DFT results

Crystal  Symmetry  Theory  Result
Zn$_{2}$Ca$_{2}$Sr  P4/mbm  LDA  formation energy -0.16 eV per atom
SnMgP  P4/nmm  SevenNet-0 (machine-learned potential)  shear modulus (Hill average) 10.05 GPa; Young's modulus (Hill average) 27.17 GPa; elastic constant C11 64.98 GPa; elastic constant C12 31.25 GPa; elastic constant C13 22.55 GPa; elastic constant C33 27.10 GPa